DFT results

Crystal & Symmetry & Case & Functional & Average outward relaxation of the first-neighbor shell around the defect [Å] & Largest host-atom relaxation distance [Å] \\
\hline
Sr2IrGe & Amm2 & neutral Ir monovacancy, 32-atom cell & DFT (PBEsol) & 0.005 & 0.141 \\
VZrCN & R-3m & neutral Zr on the vanadium site, 32-atom cell & DFT (r2SCAN) & 0.095 & 0.189 \\
ordered Hg0.5Zn0.5S & Pm & neutral S on the Hg site (site 1 of 3), 24-atom cell & DFT (r2SCAN) & 0.080 & 1.106 \\
Sc3Rh2PdGa3 & P31m & neutral Ga monovacancy, 27-atom cell & DFT (r2SCAN) & -0.016 & 0.286 \\